First-principles data

r²SCAN predicts that NiAs-type ScTe (+2.25% shear strain between [1-100] and [11-20]) (remark: doubtful) has a mean magnitude of the group velocity on the Fermi surface of 2.981 10⁵ m/s.

WC predicts that Au₂CuSb (P4/mmm) (on the lattice of Au2CuBi) has a mean magnitude of the group velocity on the Fermi surface of 8.757 10⁵ m/s.

r²SCAN predicts that Nb₃Al (P4/mmm) (remark: doubtful) has a mean magnitude of the group velocity on the Fermi surface of 3.502 10⁵ m/s.

GGA-PBEsol gives hcp Ni (remark: doubtful) a mean magnitude of the group velocity on the Fermi surface of 1.919 10⁵ m/s.

r²SCAN predicts that CaAl₂Sb (P4/mmm) (on the lattice of CaIn2Sb) (remark: doubtful) has a mean magnitude of the group velocity on the Fermi surface of 7.407 10⁵ m/s.

DFT-LDA predicts that HfN (P6₃/mmc) (started as P63/mmc) (remark: doubtful) has a mean magnitude of the group velocity on the Fermi surface of 4.984 10⁵ m/s.

GW (G0W0@PBEsol) predicts that BaPdAs (P6̄m2) has a mean magnitude of the group velocity on the Fermi surface of 4.384 10⁵ m/s.

MS2 gives PtGe (P6₃/mmc) (on the lattice of NiGe) (remark: doubtful) a mean magnitude of the group velocity on the Fermi surface of 11.50 10⁵ m/s.

GGA-PBEsol predicts that Si₂SnGe (C2/m) has a mean magnitude of the group velocity on the Fermi surface of 8.753 10⁵ m/s.

GGA-PBEsol gives HfWCSi (R3m) (at 20 GPa) a mean magnitude of the group velocity on the Fermi surface of 4.014 10⁵ m/s.

GGA-PBEsol gives VRh₃ (Pm3̄m) (+0.8% biaxial strain in the (001) plane) a mean magnitude of the group velocity on the Fermi surface of 4.829 10⁵ m/s, an energy relative to the unstrained structure of 2.417 meV per atom and an average in-plane stress (σ_xx + σ_yy)/2 (tensile > 0) of 3.701 GPa.

GGA-PBEsol gives SrAgSn (P6̄m2) (remark: doubtful) a mean magnitude of the group velocity on the Fermi surface of 7.818 10⁵ m/s.

r²SCAN+SOC gives BaLa₂Ir (R3̄m) (-0.5% biaxial strain in the (0001) plane) (remark: doubtful) a mean magnitude of the group velocity on the Fermi surface of 2.949 10⁵ m/s.

WC predicts that BaIn3 (Pm-3m) (remark: doubtful) has a mean magnitude of the group velocity on the Fermi surface of 6.867 10⁵ m/s.

DFT-LDA predicts that GaAlNSb (P3m1) (remark: doubtful) has a mean magnitude of the group velocity on the Fermi surface of 9.007 10⁵ m/s.

MS2 predicts that TaNi (Pm3̄m) (remark: doubtful) has a mean magnitude of the group velocity on the Fermi surface of 3.429 10⁵ m/s.